1. CdZn2Hg3S3Se3 (space group P31m, trigonal), neutral Hg-on-Se antisite defect (HgSe), supercell size: 36 atoms, reference: pure elements: MACE-MPA-0+D3(BJ) (machine-learned potential) defect formation energy 2.44 eV
2. face-centered cubic palladium, neutral native Pd interstitial (Pd_{i}), supercell size: 27 atoms, reference: pure elements: MEAM (force field) defect formation energy 7.10 eV
3. LiTiPO5 (space group Pnma), neutral Li vacancy, 32-atom cell, from the pure elements: PBE (remark: doubtful: it includes the strain energy of another functional's geometry) defect formation energy 5.19 eV
4. ordered Ge0.5Si0.5O2 (space group P-42_1m, tetragonal), neutral Si monovacancy (VSi), supercell size: 24 atoms, reference: pure elements: RPBE (remark: doubtful: it includes the strain energy of another functional's geometry) defect formation energy 13.16 eV
5. PtHfSi (space group F-43m, cubic), neutral Hf monovacancy (VHf), supercell size: 24 atoms, reference: pure elements: rSCAN (remark: doubtful: it includes the strain energy of another functional's geometry) defect formation energy 5.33 eV
6. rutile iridium dioxide, neutral O monovacancy (VO), in the oxygen-rich limit, using a cell of 24 atoms: PBEsol defect formation energy 3.60 eV
7. Fe2CaPAs (space group I4mm, tetragonal), neutral As-on-P antisite defect (AsP), supercell size: 25 atoms, reference: pure elements: PET-OMat-S (machine-learned potential) defect formation energy 0.92 eV
8. ordered Si0.5Ge0.5 (space group Pm, monoclinic), neutral Si monovacancy (VSi) (site 1 of 4), in the germanium-rich limit, using a cell of 32 atoms: PET-MAD-S 1.6 (machine-learned potential) defect formation energy 3.55 eV
9. ordered In0.25Ga0.125Al0.625N (space group P3m1, trigonal), neutral Al monovacancy (VAl) (site 4 of 5), supercell size: 48 atoms, reference: pure elements: MACE-MPA-0 (machine-learned potential) defect formation energy 8.11 eV
10. Cr3Si-type triniobium aluminide, neutral Nb-on-Al antisite defect (NbAl), in the aluminum-rich limit, using a cell of 32 atoms: PBEsol defect formation energy 0.55 eV
11. CuAu-type In0.5Ga0.5P, neutral Ga monovacancy (VGa), supercell size: 32 atoms, reference: pure elements: PBE+D3 (remark: doubtful: it includes the strain energy of another functional's geometry) defect formation energy 4.46 eV
12. NiCoHfSi2 (space group I-4m2, tetragonal), neutral Si-on-Ni antisite defect (SiNi), supercell size: 25 atoms, reference: pure elements: MACE-MPA-0 (machine-learned potential) defect formation energy 1.65 eV
13. NbTi4N5 (space group C2/m, monoclinic), neutral N monovacancy (VN) (next to 1 Nb and 5 Ti), supercell size: 30 atoms, reference: pure elements: PBEsol defect formation energy 2.67 eV
14. ordered NaTa0.5Nb0.5O3 (space group R3, rhombohedral), neutral Nb monovacancy (VNb), supercell size: 40 atoms, reference: pure elements: AM05 (remark: doubtful: it includes the strain energy of another functional's geometry) defect formation energy 17.18 eV
15. ordered TaW0.5Mo0.5Al6 (space group Pmmm, orthorhombic), neutral Al monovacancy (VAl) (site 2 of 6), supercell size: 32 atoms, reference: pure elements: PBEsol defect formation energy 1.16 eV
16. ReWO6 (space group P4/mmm, tetragonal), neutral Re monovacancy (VRe), supercell size: 32 atoms, reference: pure elements: PBE defect formation energy 12.46 eV